The S_P defect in monoclinic K2NaInP2 in C2/c (1 in 8) was studied in DD-RSH-CAM (remark: doubtful), where its total magnetic moment per cell equals 0.500 Bohr magnetons and its maximum local spin moment equals 0.118 Bohr magnetons.

monoclinic Bi4Te4SO in P2/m was studied in HSE06+D3(BJ), where its E_f equals -0.35 eV atom⁻¹.

the trigonal IrCo4Ag3 (11-20) surface in P3m1 (6.7 Å film) was studied in DFT (PBEsol), where its net magnetic moment μ equals 0.94 Bohr magnetons per atom.

Within DFT (r2SCAN), Zn substituting for Ga (site 2 of 2) in GaAlSb2 in R3m (1 in 8) is found to have a cell parameter a of 4.342 Å, a lattice parameter c of 42.74 Å, a ⟨dNN⟩ (dopant site, 4-fold coordination) of 2.624 Å and a relative change in mean atomic volume of -0.278 %.

Within hybrid DFT (HSE06), scheelite zirconium orthogermanate is found to have an E_f of -2.72 eV atom⁻¹.

The Li_Cu defect in cubic IrRhCuSi in F-43m (1 in 8) was studied in DFT (r2SCAN), where its cell parameter a equals 5.848 Å, its ⟨dNN⟩ (dopant site, 8-fold coordination) equals 2.519 Å and its relative change in mean atomic volume equals -0.601 %.

Within DFT (PBEsol), monoclinic Sc3AsTe3 in P21/m is found to have an incompressibility of 50 GPa.

Within DFT (PBEsol), a neutral Au-on-Ti antisite in TiPd4Au3 in I4/mmm (32-atom cell) is found to have a mean density of states in a window of roughly ±0.4 eV centred on EF of 0.486 states/eV per atom.

the hexagonal YPtP (11-20) surface in P-6m2 (12.2 Å film) was studied in hybrid DFT (HSE06) (remark: doubtful: it includes the strain energy of another functional's geometry), where its surface formation energy equals 1.47 J/m2.

Within DFT (r2SCAN), the trigonal Cd2SnS2Se (11-20) surface in P3m1 (7.9 Å film) is found to have a calculated energy gap of 0.95 eV.

hexagonal CrRh3 in P-6m2 was studied in DFT (PBEsol), where its mean density of states in a window of roughly ±0.2 eV centred on EF equals 1.154 states/eV per atom and its average electron speed at the Fermi level equals 3.430 10⁵ m/s.

Within BEEF-vdW, the H_i^0 defect in tetragonal MgSc2InN in P4/mmm (30-atom cell) is found to have a mean density of states in a window of roughly ±0.4 eV centred on EF of 0.269 states/eV per atom.